formula & symmetry & case & method & remark & result \\
\hline
tetragonal InPtRhHf & I-4m2 & - & DFT-PBEsol & - & c13 168.6 GPa; c33 287.7 GPa; c44 83.21 GPa; direction-averaged Drude plasma frequency 2.177 eV; c-axis Drude plasma frequency 2.742 eV; orientationally averaged ρλ figure of merit 48.67 10⁻¹⁶ Ω m² \\
monoclinic TaNb2HfC4 & P2/m & - & PET-OMat-S (machine-learned potential) & - & average volume per atom 11.6 Å3/atom \\
hexagonal RhPt & P-6m2 & - & AM05 & - & density of states N(E) averaged over approximately E_F ± 0.2 eV 2.038 states/eV per atom; ⟨v_F⟩ 3.035 10⁵ m/s; direction-averaged Drude plasma frequency 7.465 eV; ab-plane unscreened plasma frequency 7.315 eV; c-axis Drude plasma frequency 7.755 eV; orientationally averaged ρλ figure of merit 3.921 10⁻¹⁶ Ω m² \\
monoclinic ordered Ge0.5Sn0.5S0.75Se0.25 & Pm & - & SOGGA & - & average volume per atom 21.6 Å3/atom \\
AgHg2InSeS3 & Cm & - & DFT (r2SCAN) & - & E_form -0.38 eV/atom \\
tetragonal Al3Ga2Ta & P-4m2 & same cell size and shape as HfGa2Al3 & HISS & without LO-TO splitting & highest phonon wavenumber at q = 0 (without LO–TO splitting) 331 cm^-1 \\
trigonal Ta2BaO6 & P-31m & -1.5% isotropic strain within the (11-20) plane & DFT-PBEsol & without LO-TO splitting & highest phonon wavenumber at q = 0 (without LO–TO splitting) 764 cm^-1 \\
tetragonal InZrSc2 & P4/mmm & - & DFT-PBEsol & - & E_form -0.28 eV/atom \\